Calculated properties

Hf3 O12 Sn1 Sr4 [P-1, No. 2], Sb_Sn center, at the allowed chemical potentials that minimize its formation energy by r2SCAN with HSE06 band edges → energy of formation for net charge 0 with the electron chemical potential at the VBM 1.55 eV